Ga for Si in plane 2 (site 4, with 1 Ti and 4 Si as neighbours) at a contact of amorphous Ti0.50Si0.50 on Si, sample 19 | DFT (r2SCAN) | added volume ΔV from the dopant: 1.06 Å^3 | energy remaining after the dopant is removed: 0.0011 eV | magnitude of the residual volume change after removing the dopant: 0.16 Å^3
As for Ge in plane 3 (site 3, with 3 Ge and 1 Si as neighbours) at a contact of amorphous Ti0.33(Si,Ge)0.67 on Si0.5Ge0.5, sample 3 | DFT (r2SCAN) | added volume ΔV from the dopant: 0.135 Å^3 | energy remaining after the dopant is removed: 0.00074 eV | magnitude of the residual volume change after removing the dopant: 0.23 Å^3